Calculated properties

According to r²SCAN, Li4TaH9 [R3] has a volume per atom of 8.6 Å³/atom.

According to r²SCAN, CoScTe (111) [F-43m] (spin polarisation off) (remark: may be polar) has a γ_surf of 1.41 J/m2.

At the HSE level, CdBe4Te5 [I-4m2] (temperature: 300) shows a HSE06 BTE lattice thermal conductivity κL in the best-conducting direction at room temperature of 15.40 W/mK, an average isotopically pure lattice thermal conductivity at room temperature (BTE, HSE06) of 13.51 W/mK, a fractional four-phonon scattering rate Γ4/Γ_tot of heat-carrying phonons at room temperature from the HSE06 Boltzmann transport equation (BTE) of 9.2 %, a mean free path above which phonons carry half of the heat at room temperature (Boltzmann transport, HSE06) of 65.1 nm, an a-axis lattice thermal conductivity at room temperature (BTE, HSE06) of 15.40 W/mK and a b-axis lattice thermal conductivity at room temperature (HSE06, phonon BTE) of 15.40 W/mK.

At the r²SCAN level, Tm5S7 [C2/m] shows an incompressibility of 89 GPa.

According to r²SCAN, Ra3Sn [Pnma] has a heat of formation of -0.40 eV atom⁻¹.

At the r2SCAN+rVV10 level, NaLaO2 [I4_1/amd] shows a ρ of 4.96 g/cm3, an energy relative to competing phases of -63 meV atom⁻¹ and a cohesion energy of 5.69 eV atom⁻¹.

At the r2SCAN+rVV10 level, the (211) surface of Cd4Mn5SbTe8 [I-4m2] shows a γ_surf of 0.49 J/m2.

According to r2SCAN+U, CaCoRh2O5 [Cmcm] (remark: the magnetic order is undecided) has a maximum local magnetic moment of 2.52 Bohr magnetons, a net magnetization of 0.00 T and an energetic preference for ferromagnetism over the lowest-lying alternative ordering of 0.0 meV per magnetic atom.

At the r2SCAN+U level, SnV4O9 [P4/n] shows a heat of formation of -2.27 eV atom⁻¹.

At the DD-RSH-CAM with spin-orbit coupling level, ordered SrSnV2W0.5Mo0.5O11 [P1] shows a calculated DD-RSH-CAM direct–fundamental gap difference Eg,dir − Eg of 0.04 eV.

At the Boltzmann equation in r2SCAN+rVV10 level, ZnBe4Se5 [R3m] (temperature: 300) shows a mean phonon thermal conductivity κph at room temperature calculated using r2SCAN with van der Waals corrections of 30.9 W/mK, a minimum over directions of the lattice thermal conductivity κl at room temperature from r2SCAN Boltzmann transport of 16.69 W/mK, an anisotropy factor κ_lat(max)/κ_lat(min) at room temperature from the BTE with the r2SCAN meta-GGA of 2.28, a mean relative phonon linewidth at room temperature (BTE, r2SCAN) of 0.41 % and a fraction of the phonon thermal conductivity carried by interband tunneling at room temperature (r2SCAN BTE) of 0.43 %.

At the r²SCAN level, Y2Sc2Zr2BeB11 [Pm] shows a calculated E_gap of 0.00 eV.